Simulation summary

| Crystal | Case | Functional | Remark | E_ad (negative values indicate attraction to the surface) [eV] |
|---|---|---|---|---|
| CO(ads) on β-Si3N4(0001), surface termination 6.0 NH2/nm² + 6.0 NH/nm² | undissociated, 0.67 molecules/nm² | RPBE-D3//r2SCAN+rVV10 | not checked against measurements; at best metastable, as a reacted form is lower in r2SCAN+rVV10 | -0.17 |
| benzene adsorbed on α-cristobalite SiO2(101) with 4.9 single silanols per nm² | coverage 0.61 per nm², intact | rev-vdW-DF2//r2SCAN+rVV10 | the same calculation in r2SCAN+rVV10 missed its lab check | -0.47 |